Calculations on an O atom (bonded to 3 Ga; 3.12 Å from the defect) at an O vacancy holding one H (charge -1; as H on metal; the missing O was bonded to 1 In and 2 Ga; nearest metals Ga at 1.3 Å, Ga at 2.0 Å, In at 2.2 Å, Ga at 3.5 Å and Ga at 3.6 Å) in amorphous In-Ga oxide (In:Ga = 1:5) with HSE06 on r²SCAN geometries (remark: such values missed their lab check; a learned potential made the glass; metals trap two of the electrons, and in HSE06 such forms are almost never as stable as charge +1) yield a ¹⁷O NMR quadrupolar coupling parameter C_Q of 4.82 MHz.

With r²SCAN, we obtain for an O atom (bonded to 1 Ga and 2 Zn; 3.78 Å from the defect) at interstitial H (charge -1; as a hydroxyl; nearest metals Zn at 2.6 Å, Zn at 2.7 Å, In at 3.0 Å, Ga at 3.5 Å and In at 3.8 Å) in a-InGaZnO4 (low density, 4.75 g/cc) (remark: such values missed their lab check; a learned potential made the glass; the structure isn't a minimum in HSE06; metals trap two of the electrons, and in HSE06 such forms are almost never as stable as charge +1; includes a lasting rearrangement of the glass) a ¹⁷O NMR quadrupolar coupling parameter C_Q of 4.87 MHz and an asymmetry parameter of the nuclear quadrupole interaction of 0.41.

Calculations on an O atom (bonded to 2 Ga and 1 Zn; 3.56 Å from the defect) at interstitial H (charge -1; as a hydroxyl; nearest metals Ga at 2.4 Å, Zn at 2.4 Å, Zn at 2.5 Å, Ga at 3.0 Å and Ga at 3.4 Å) in amorphous Ga-Zn oxide (Ga:Zn = 2:1) with r²SCAN (remark: such values missed their lab check; a learned potential made the glass; metals trap two of the electrons; includes a lasting rearrangement of the glass) yield a ¹⁷O NMR quadrupolar coupling parameter C_Q of 3.76 MHz and an asymmetry parameter of the nuclear quadrupole interaction of 0.14.

With HSE06 on r²SCAN geometries, we obtain for an O atom (bonded to 1 In and 2 Ga; 3.97 Å from the defect) at an O vacancy holding two H (charge +2; as one H on metal and a hydroxyl; the missing O was bonded to 3 Ga; nearest metals Ga at 2.0 Å, Ga at 2.1 Å, Ga at 2.3 Å, Ga at 2.8 Å and Ga at 3.1 Å) in amorphous In-Ga oxide (In:Ga = 1:2) (remark: such values missed their lab check; a learned potential made the glass) a ¹⁷O NMR quadrupolar coupling parameter C_Q of 6.26 MHz.

Calculations on an O atom (bonded to 4 In and 1 Zn; 3.47 Å from the defect) at an O vacancy with one H 3.7 Å away (charge -1; as H on metal; the missing O was bonded to 3 In; the metals nearest to the vacant site are In at 1.9 Å, In at 2.0 Å, In at 2.4 Å, In at 2.7 Å and Zn at 4.0 Å) in amorphous In-Zn oxide (In:Zn = 5:1) with LAK on r²SCAN geometries (remark: such values missed their lab check; a learned potential made the glass; the structure isn't a minimum in HSE06; it may ionize in a larger cell; metals trap two of the electrons, and in HSE06 such forms are almost never as stable as charge +1; the sign means little, as η is near 1) yield a ¹⁷O NMR quadrupolar coupling parameter C_Q of 1.29 MHz.

With LAK on r²SCAN geometries, we obtain for an O atom (bonded to 3 In at 2.08 to 2.26 Å) in amorphous 3:1:1 indium-gallium-zinc oxide (pristine, quenched model 5) (remark: such values missed their lab check; a learned potential made the glass) a ¹⁷O NMR quadrupolar coupling parameter C_Q of -3.72 MHz.

Calculations on an O atom (bonded to 2 In and 2 Zn; 3.52 Å from the defect) at an O vacancy with one H 2.4 Å away (charge -1; as H on metal; the missing O was bonded to 1 In and 2 Zn; the metals nearest to the vacant site are Zn at 1.5 Å, Zn at 1.6 Å, In at 2.4 Å, Zn at 2.8 Å and Zn at 2.9 Å) in amorphous 5:1:6 indium-gallium-zinc oxide with LAK on r²SCAN geometries (remark: such values missed their lab check; a learned potential made the glass; it may ionize in a larger cell; metals trap two of the electrons, and in HSE06 such forms are almost never as stable as charge +1; the sign means little, as η is near 1) yield a ¹⁷O NMR quadrupolar coupling parameter C_Q of -2.47 MHz.

Calculations on an O atom (bonded to 1 In and 2 Ga; to 1 In, 2 Ga and 1 Zn without the defect; 3.78 Å from the defect) at an O vacancy with one H 3.9 Å away (charge -1; as H on metal; the missing O was bonded to 2 Ga and 1 Zn; the metals nearest to the vacant site are Zn at 1.2 Å, Ga at 1.8 Å, Ga at 2.2 Å, Zn at 3.1 Å and Zn at 3.6 Å) in amorphous 1:3:2 indium-gallium-zinc oxide with r²SCAN (remark: such values missed their lab check; a learned potential made the glass; metals trap two of the electrons, and in HSE06 such forms are almost never as stable as charge +1; includes a lasting rearrangement of the glass) yield a ¹⁷O NMR quadrupolar coupling parameter C_Q of 3.94 MHz and an asymmetry parameter of the nuclear quadrupole interaction of 0.86.

With r²SCAN, we obtain for an O atom (bonded to 4 In; to 3 In without the defect; 2.58 Å from the defect) at an O vacancy holding two H (charge 0; as two H on metals; the missing O was bonded to 3 In and 1 Zn; nearest metals In at 2.0 Å, In at 2.1 Å, In at 2.4 Å, Zn at 2.7 Å and In at 3.3 Å) in a-In-Zn-O (cation ratio In:Zn = 2:1) (remark: such values missed their lab check; a learned potential made the glass) a ¹⁷O NMR quadrupolar coupling parameter C_Q of 2.51 MHz and an asymmetry parameter of the nuclear quadrupole interaction of 0.32.

Calculations on an O atom (bonded to 3 Zn; to 4 Zn without the defect; 3.74 Å from the defect) at an O vacancy holding one H (charge +1; as H on metal; the missing O was bonded to 2 Ga and 2 Zn; nearest metals Ga at 1.8 Å, Ga at 2.1 Å, Zn at 2.4 Å, Zn at 2.4 Å and Zn at 3.5 Å) in a-Ga-Zn-O (cation ratio Ga:Zn = 1:1) with HSE06 on r²SCAN geometries (remark: such values missed their lab check; a learned potential made the glass; the sign means little, as η is near 1) yield a ¹⁷O NMR quadrupolar coupling parameter C_Q of 4.57 MHz.

With LAK on r²SCAN geometries, we obtain for an O atom (bonded to 1 In and 3 Zn; 3.34 Å from the defect) at an O vacancy holding two H (charge +2; as one H on metal and a hydroxyl; the missing O was bonded to 3 In and 1 Zn; nearest metals Zn at 1.9 Å, In at 2.1 Å, In at 2.2 Å, Ga at 3.7 Å and In at 3.8 Å) in amorphous 2:1:2 indium-gallium-zinc oxide (remark: such values missed their lab check; a learned potential made the glass) a ¹⁷O NMR quadrupolar coupling parameter C_Q of 2.58 MHz.

With LAK on r²SCAN geometries, we obtain for an O atom (bonded to 1 In and 2 Ga; 2.70 Å from the defect) at an O vacancy holding two H (charge 0; as two H on metals; the missing O was bonded to 2 In and 2 Ga; nearest metals In at 1.9 Å, Ga at 2.1 Å, In at 2.1 Å, Ga at 2.9 Å and Ga at 3.4 Å) in a-In-Ga-O (cation ratio In:Ga = 2:1) (remark: such values missed their lab check; a learned potential made the glass; includes a lasting rearrangement of the glass) a ¹⁷O NMR quadrupolar coupling parameter C_Q of -4.39 MHz.

With r²SCAN with semicore states, we obtain for an O atom (bonded to 4 Zn at 1.92 to 2.16 Å) in a-Ga-Zn-O (cation ratio Ga:Zn = 1:2) (pristine, quenched model 3) (remark: such values missed their lab check; a learned potential made the glass) a ¹⁷O NMR quadrupolar coupling parameter C_Q of -1.30 MHz.

With LAK on r²SCAN geometries, we obtain for an O atom (bonded to 1 In, 1 Ga and 1 Zn; 2.75 Å from the defect) at an O vacancy holding one H (charge -1; as H on metal; the missing O was bonded to 1 In, 1 Ga and 2 Zn; nearest metals Zn at 1.9 Å, Zn at 2.0 Å, Ga at 2.2 Å, In at 2.2 Å and Ga at 3.4 Å) in amorphous 1:4:1 indium-gallium-zinc oxide (remark: such values missed their lab check; a learned potential made the glass; metals trap two of the electrons, and in HSE06 such forms are almost never as stable as charge +1; includes a lasting rearrangement of the glass) a ¹⁷O NMR quadrupolar coupling parameter C_Q of 4.11 MHz.

With LAK on r²SCAN geometries, we obtain for an O atom (bonded to 1 In, 1 Ga and 2 Zn; 3.89 Å from the defect) at interstitial H (charge -1; as a hydroxyl; nearest metals Ga at 2.4 Å, Ga at 2.6 Å, Ga at 2.6 Å, Zn at 2.7 Å and Zn at 2.8 Å) in amorphous In-Ga-Zn oxide (In:Ga:Zn = 1:1:4) (remark: such values missed their lab check; a learned potential made the glass; it may ionize in a larger cell; metals trap two of the electrons, and in HSE06 such forms are almost never as stable as charge +1; includes a lasting rearrangement of the glass) a ¹⁷O NMR quadrupolar coupling parameter C_Q of -1.48 MHz.

Calculations on an O atom (bonded to 4 Zn; to 5 Zn without the defect; 3.57 Å from the defect) at an O vacancy holding two H (charge 0; as two H on metals; the missing O was bonded to 1 Ga and 3 Zn; nearest metals Ga at 1.6 Å, Zn at 2.1 Å, Zn at 2.2 Å, Zn at 3.0 Å and Zn at 3.5 Å) in a-Ga-Zn-O (cation ratio Ga:Zn = 1:5) with r²SCAN (remark: such values missed their lab check; a learned potential made the glass; includes a lasting rearrangement of the glass) yield a ¹⁷O NMR quadrupolar coupling parameter C_Q of -3.01 MHz and an asymmetry parameter of the nuclear quadrupole interaction of 0.84.

Calculations on an O atom (bonded to 4 In at 2.10 to 2.28 Å) in amorphous 10:1:1 indium-gallium-zinc oxide (pristine, quenched model 6) with LAK on r²SCAN geometries (remark: such values missed their lab check; a learned potential made the glass) yield a ¹⁷O NMR quadrupolar coupling parameter C_Q of -1.55 MHz.

Calculations on an O atom (bonded to 1 In and 2 Ga; 2.82 Å from the defect) at an O vacancy (charge +2; the missing O was bonded to 2 In and 2 Ga; nearest metals Ga at 2.1 Å, In at 2.3 Å, Ga at 2.4 Å, In at 2.7 Å and Ga at 3.3 Å) in amorphous 2:3:1 indium-gallium-zinc oxide with r²SCAN (remark: such values missed their lab check; a learned potential made the glass) yield a ¹⁷O NMR quadrupolar coupling parameter C_Q of -5.00 MHz and an asymmetry parameter of the nuclear quadrupole interaction of 0.83.

Calculations on an O atom (bonded to 2 In and 1 Ga; 3.90 Å from the defect) at interstitial H (charge +1; as a hydroxyl; nearest metals Ga at 2.5 Å, Zn at 2.5 Å, Zn at 2.6 Å, In at 2.8 Å and Ga at 3.0 Å) in amorphous 1:2:1 indium-gallium-zinc oxide with LAK on r²SCAN geometries (remark: such values missed their lab check; a learned potential made the glass) yield a ¹⁷O NMR quadrupolar coupling parameter C_Q of 4.97 MHz.

With HSE06 on r²SCAN geometries, we obtain for an O atom (bonded to 1 In and 3 Zn; 2.81 Å from the defect) at an O vacancy with one H 4.1 Å away (charge -1; as H on metal; the missing O was bonded to 2 In and 2 Zn; the metals nearest to the vacant site are Zn at 1.6 Å, In at 1.8 Å, In at 2.5 Å, In at 3.1 Å and Zn at 3.3 Å) in a-In-Zn-O (cation ratio In:Zn = 1:1) (remark: such values missed their lab check; a learned potential made the glass; metals trap two of the electrons, and in HSE06 such forms are almost never as stable as charge +1) a ¹⁷O NMR quadrupolar coupling parameter C_Q of 2.16 MHz.

With r²SCAN with semicore states, we obtain for an O atom (bonded to 1 Ga and 3 Zn at 1.93 to 2.07 Å) in amorphous 1:3:6 indium-gallium-zinc oxide (pristine, quenched model 7) (remark: such values missed their lab check; a learned potential made the glass) a ¹⁷O NMR quadrupolar coupling parameter C_Q of 1.20 MHz.

With LAK on r²SCAN geometries, we obtain for an O atom (bonded to 4 In; 2.71 Å from the defect) at an O vacancy holding one H (charge -1; as H on metal; the missing O was bonded to 4 In; nearest metals In at 1.8 Å, In at 2.1 Å, In at 2.5 Å, In at 2.5 Å and Ga at 3.4 Å) in amorphous 4:1:1 indium-gallium-zinc oxide (remark: such values missed their lab check; a learned potential made the glass; it may ionize in a larger cell; metals trap two of the electrons, and in HSE06 such forms are almost never as stable as charge +1; the sign means little, as η is near 1) a ¹⁷O NMR quadrupolar coupling parameter C_Q of -2.32 MHz.

Calculations on an O atom (bonded to 3 Ga at 1.89 to 1.94 Å) (the lower in coupling of 2 such) in a-Ga-Zn-O (cation ratio Ga:Zn = 5:1) (pristine, quenched model 6) with LAK on r²SCAN geometries (remark: such values missed their lab check; a learned potential made the glass) yield a ¹⁷O NMR quadrupolar coupling parameter C_Q of 4.23 MHz.

Calculations on an O atom (bonded to 3 In and 1 Zn at 2.02 to 2.24 Å) in amorphous 2:1:3 indium-gallium-zinc oxide (pristine, quenched model 4) with r²SCAN with semicore states (remark: such values missed their lab check; a learned potential made the glass) yield a ¹⁷O NMR quadrupolar coupling parameter C_Q of 2.15 MHz.